First-principles data

adsorbate-free Mo(110) against model SiOCH (methylated a-SiO₂, 2.8 Si-bound CH₃ and 1.4 OH per square nanometre), initial uptake of bis(ethylcyclopentadienyl)ruthenium after the inhibitor acetylacetone (enol) (100 Pa; a layer with a one-molecule gap in each cell wherever it stays), precursor pressure at the surface 10 Pa by transition-state theory on r²SCAN+rVV10 (no better than guessing on published processes) (remark: this method missed its lab check on sticking probabilities; first steps on ideal surfaces, not a film's selectivity; one patch of a glass that a learned potential made; the slab may have a lower form; this approach missed its lab check on selectivity; uptake on Mo(110) may be too high; uptake on SiOCH may be too high) → orders of magnitude by which uptake on Mo(110) is faster than on SiOCH at 250 °C 8.0, orders of magnitude by which uptake on Mo(110) is faster than on SiOCH at 350 °C 5.9